formula & system & theory & remark & sample-to-sample standard deviation of the sum of the lowest formation energy and the long-range migration barrier, charge state +1 [eV] \\
\hline
amorphous indium gallium zinc oxide (In:Ga:Zn = 10:1:1 in atomic ratio) with interstitial hydrogen & Fermi level at the conduction band minimum, against ½H2 & r²SCAN & a learned potential made the glass; the activation energy is too high, to judge by measurements & 0.11 \\
H interstitial in amorphous In-Zn-O (In:Zn = 1:2) & Fermi level at the conduction band minimum, against ½H2 & HSE06 & a learned potential made the glass; the activation energy is too high, to judge by measurements & 0.09 \\